bixbyite In2O3, substitutional Hf on the In site complexed with substitutional Zn on the In site, charge +1, spin 1/2, on the In site with 6 O at a mean 2.19 Å and the In site with 6 O at a mean 2.19 Å, about C1 symmetry, nucleus: In with 6 O at 2.12 to 2.34 Å, 4.77 Å from the atom with the most spin | HSE06 (remark: a lower, rearranged state exists) | ¹¹⁵In nuclear quadrupole coupling constant: -119 MHz | EFG asymmetry (Vxx − Vyy)/Vzz: 0.60 | integrated spin magnetization in the atom's Voronoi volume: -0.002 electrons | s contribution to the site's PAW-sphere spin magnetisation: -0.005 electrons | local p-channel spin population (PAW-sphere projection): -0.002 electrons | d contribution to the site's PAW-sphere spin magnetisation: 0.005 electrons